Computed values

When gaseous BMe2(tBu) (name: (tert-butyl)dimethylborane) is calculated with ωB97M-V//ωB97X-D3(BJ), the carbon 2p content of the orbital vacated by vertical electron removal is 59 %, the hydrogen 1s content of the orbital vacated by vertical electron removal is 20 %, the boron 2p content of the orbital vacated by vertical electron removal is 17 % and the rms radius of the orbital vacated by ionization without geometry relaxation is 1.9 Å.

We ran ωB97M-V//ωB97X-D3(BJ) on gaseous LaCp2Br (name: bromobis(cyclopentadienyl)lanthanum) and found that its carbon 2p content of the orbital vacated by vertical electron removal is 84 %, its bromine 4p content of the orbital vacated by vertical electron removal is 10 % and its rms radius of the orbital vacated by ionization without geometry relaxation is 2.4 Å.